- monoclinic CuMnSeTe in Cm, no. 8, neutral Cu antisite on the Mn site, 32-atom supercell: SOGGA mean density of states in a window of roughly ±0.4 eV centred on EF 0.557 states/eV per atom, spin polarization near the Fermi level 7.28 %, total spin moment per cell 3.928 Bohr magnetons, highest spin magnetic moment among all atomic sites 3.899 Bohr magnetons
- Ag14InSn in P4/mmm, neutral Ag vacancy (site 1 of 5), 32-atom cell: HSEsol mean density of states in a window of roughly ±0.4 eV centred on EF 0.260 states/eV per atom